With G0W0 from r²SCAN + r²SCAN relaxation energies, we obtain for Rh on Ti's site in tetragonal PbTiO3 in P4mm (remark: less sure for a partly filled d or f shell; the host's gap is unsure; not converged with the cell's size; not checked against measurements) a (0/−1) acceptor level above the valence band of 1.10 eV.

With r²SCAN, we obtain for an O atom (bonded to 3 In and 1 Zn; 3.18 Å from the defect) at interstitial H (charge -1; as H on metal; nearest metals In at 1.9 Å, In at 2.0 Å, Zn at 2.7 Å, In at 2.9 Å and In at 3.5 Å) in non-crystalline In-Zn oxide of metal composition In:Zn = 5:1 (remark: such values missed their lab check; a learned potential made the glass; usually not the lowest form at this charge; includes a lasting rearrangement of the glass) a ¹⁷O quadrupolar coupling constant C_Q of -1.86 MHz and a η (EFG) of 0.78.

Calculations on an ordered monolayer of the phosphonic acid C11H25O3P (R-PO(OH)2 → RPO3H* + ½ H2, R = undecyl) on adsorbate-free Rh(111) surface with rev-vdW-DF2 (remark: not checked against measurements; a small difference, which magnifies errors) yield an incremental reaction energy per added molecule (3.22 → 4.02 nm⁻², negative if exothermic) of -2.5 eV and an incremental reaction energy per added molecule (4.02 → 4.60 nm⁻², negative if exothermic) of -2.3 eV.

Calculations on substitutional Be on the Al site adjacent to a N-site vacancy (Be_{Al}–V_{N}) in 2H-aluminium nitride (net spin 1 μB at charge +1 and 0 μB at charge 0) with r²SCAN + one-dimensional multiphonon theory with HSE06 coupling (remark: other routes probably dominate; such values missed their lab check badly, and real capture can be far faster) yield a direct non-radiative multiphonon capture cross-section for electrons at room temperature, defect initially in charge state +1 of 3.6e-24 cm².